crystal & symmetry & functional & bulk modulus K [GPa] \\
\hline
AlAuNd & P6$_3$/mmc, hexagonal & MACE-MPA-0 (machine-learned potential) & 71 \\
AlCu$_2$InO$_4$ & P-3m1, trigonal & PBE & 138 \\
BrClCsIPb & Pmmm, orthorhombic & MACE-MPA-0 (machine-learned potential) & 19 \\
SnSi2N4 & Imma & PET-MAD-S 1.6+D3(BJ) (machine-learned potential) & 263 \\